Computed values

Zr4CuO2 (#63) | r2SCAN | quadrupole coupling size (O) 1.00 MHz | highest NQR line (O) 0.281 MHz
B19 Ti2NiCu (#25) | r2SCAN | quadrupole coupling size (Cu) 3.51 MHz | highest NQR line (Cu) 1.92 MHz
SrNi3B (#74) | r2SCAN | quadrupole coupling size (B) 0.965 MHz | highest NQR line (B) 0.500 MHz
Pd4Cu4Zn (#139) | r2SCAN | quadrupole coupling size (Cu) 11.7 MHz | highest NQR line (Cu) 6.09 MHz | field gradient Vzz (Zn) 3.83 ×10²¹ V/m² | field gradient's asymmetry (Zn) 0.00 | quadrupole coupling size (Zn) 11.3 MHz | highest NQR line (Zn) 3.39 MHz
Cs2CaIBr3 (Immm) | r²SCAN+rVV10 | quadrupole coupling size (Ca) 0.994 MHz | highest NQR line (Ca) 0.202 MHz | field gradient Vzz (I) 9.49 ×10²¹ V/m² | field gradient's asymmetry (I) 0.28 | quadrupole coupling size (I) 158 MHz | highest NQR line (I) 46.7 MHz
wurtzite-stannite Cu2MnGeS4 | r2SCAN | quadrupole coupling size (Mn) 11.8 MHz | highest NQR line (Mn) 3.54 MHz | field gradient Vzz (Ge) 0.44 ×10²¹ V/m² | field gradient's asymmetry (Ge) 0.55 | quadrupole coupling size (Ge) 2.08 MHz | highest NQR line (Ge) 0.338 MHz
Zr2TaAl2 (#127) | r2SCAN | quadrupole coupling size (Ta) 1399 MHz | highest NQR line (Ta) 300 MHz | field gradient Vzz (Al) 1.09 ×10²¹ V/m² | field gradient's asymmetry (Al) 0.67 | quadrupole coupling size (Al) 3.86 MHz | highest NQR line (Al) 1.08 MHz
Y6Bi2AsTe3 (C2/m) | r²SCAN+rVV10 | quadrupole coupling size (As) 19.7 MHz | highest NQR line (As) 9.84 MHz
CsCuHgS2 (#13) | r²SCAN+rVV10 | quadrupole coupling size (Cu) 57.5 MHz | highest NQR line (Cu) 29.2 MHz | field gradient Vzz (S) 5.95 ×10²¹ V/m² | field gradient's asymmetry (S) 0.63 | quadrupole coupling size (S) 9.99 MHz | highest NQR line (S) 5.32 MHz
Cu6Au8Ga (R-3) | r2SCAN | quadrupole coupling size (Ga) 42.6 MHz | highest NQR line (Ga) 21.3 MHz
NaLi2RhH6 (#164) | r2SCAN | quadrupole coupling size (H) 0.071 MHz | highest NQR line (H) 0.059 MHz
CaMg30TiO32 (#123) | r²SCAN+U | quadrupole coupling size (Ti) 37.3 MHz | highest NQR line (Ti) 7.99 MHz
Sr2ZnBiN (#123) | r2SCAN | quadrupole coupling size (Zn) 42.4 MHz | highest NQR line (Zn) 12.7 MHz | field gradient Vzz (Bi) 8.52 ×10²¹ V/m² | field gradient's asymmetry (Bi) 0.00 | quadrupole coupling size (Bi) 86.9 MHz | highest NQR line (Bi) 14.5 MHz
Ca5Ge2Sb2 (Cmce) | r²SCAN+rVV10 | quadrupole coupling size (Sb) 32.4 MHz | highest NQR line (Sb) 9.23 MHz
Rb2CeNb2O7 (#63) | r²SCAN+U | quadrupole coupling size (Nb) 34.2 MHz | highest NQR line (Nb) 5.67 MHz
bismuth niobate (#88) | r2SCAN | quadrupole coupling size (Nb) 61.2 MHz | highest NQR line (Nb) 10.2 MHz | field gradient Vzz (O) -2.69 ×10²¹ V/m² | field gradient's asymmetry (O) 0.25 | quadrupole coupling size (O) 1.67 MHz | highest NQR line (O) 0.494 MHz
CaMnIn4Se8 (#160) | r²SCAN+rVV10 | quadrupole coupling size (Mn) 0.629 MHz | highest NQR line (Mn) 0.186 MHz
ordered Cs0.375Rb0.5K0.125F (#166) | r2SCAN | quadrupole coupling size (K) 1.15 MHz | highest NQR line (K) 0.577 MHz
KIn3Cr2O8(OH)6 (#166) | r2SCAN | quadrupole coupling size (In) 170 MHz | highest NQR line (In) 28.3 MHz | field gradient Vzz (Cr) -0.93 ×10²¹ V/m² | field gradient's asymmetry (Cr) 0.00 | quadrupole coupling size (Cr) 3.37 MHz | highest NQR line (Cr) 1.69 MHz
CsCaCrF6 (#74) | r²SCAN+U | quadrupole coupling size (Ca) 3.33 MHz | highest NQR line (Ca) 0.697 MHz | field gradient Vzz (Cr) 3.42 ×10²¹ V/m² | field gradient's asymmetry (Cr) 0.02 | quadrupole coupling size (Cr) 12.4 MHz | highest NQR line (Cr) 6.21 MHz
AcGaAlH (P3m1) | r2SCAN | quadrupole coupling size (H) 0.012 MHz | highest NQR line (H) 0.009 MHz
SrRuRhAs2 (#119) | r2SCAN | quadrupole coupling size (Ru) 5.68 MHz | highest NQR line (Ru) 1.70 MHz | field gradient Vzz (Rh) 2.58 ×10²¹ V/m² | field gradient's asymmetry (Rh) 0.00 | field gradient Vzz (As) 3.58 ×10²¹ V/m² | field gradient's asymmetry (As) 0.60
Cs2SnBr4Cl2 (#12) | r²SCAN+rVV10 | quadrupole coupling size (Cl) 35.0 MHz | highest NQR line (Cl) 17.5 MHz
TiPt4In (#63) | r2SCAN | quadrupole coupling size (In) 300 MHz | highest NQR line (In) 50.0 MHz
GaSbS (#36) | r²SCAN+rVV10 | quadrupole coupling size (Sb) 150 MHz | highest NQR line (Sb) 42.2 MHz | field gradient Vzz (S) -7.03 ×10²¹ V/m² | field gradient's asymmetry (S) 0.68 | quadrupole coupling size (S) 11.8 MHz | highest NQR line (S) 6.33 MHz
C19H18FNO (#4) | r²SCAN+rVV10 | quadrupole coupling size (N) 3.84 MHz | highest NQR line (N) 3.06 MHz | field gradient Vzz (F) 27.2 ×10²¹ V/m² | field gradient's asymmetry (F) 0.05
CsRb3Hg4Br12 (R32) | r²SCAN+rVV10 | quadrupole coupling size (Rb) 3.44 MHz | highest NQR line (Rb) 1.85 MHz
VIr2Pd (Ama2) | r2SCAN | quadrupole coupling size (Pd) 36.0 MHz | highest NQR line (Pd) 10.6 MHz
CuAlBrCl3 (#1) | r²SCAN+rVV10 | quadrupole coupling size (Al) 0.950 MHz | highest NQR line (Al) 0.280 MHz | field gradient Vzz (Br) 24.8 ×10²¹ V/m² | field gradient's asymmetry (Br) 0.88 | quadrupole coupling size (Br) 185 MHz | highest NQR line (Br) 104 MHz
Cs2Ca(CO3)2 (#166) | r2SCAN | quadrupole coupling size (Ca) 2.20 MHz | highest NQR line (Ca) 0.471 MHz | field gradient Vzz (C) 3.00 ×10²¹ V/m² | field gradient's asymmetry (C) 0.00 | field gradient Vzz (O) -12.6 ×10²¹ V/m² | field gradient's asymmetry (O) 0.98
KZnUN3 (#11) | r2SCAN | quadrupole coupling size (Zn) 29.6 MHz | highest NQR line (Zn) 8.54 MHz | field gradient Vzz (U) 72.7 ×10²¹ V/m² | field gradient's asymmetry (U) 0.48
CePaMoO6 (P-31c) | r²SCAN+U | quadrupole coupling size (O) 2.10 MHz | highest NQR line (O) 0.595 MHz